Computed values

Zr2CTe2 (P-3m1) | r²SCAN+rVV10 | density ρ: 6.78 g cm⁻³ | decomposition energy (negative if stable): 127 meV/atom | cohesive energy per atom: 5.86 eV/atom | D(E$_F$): 0.67 per eV per atom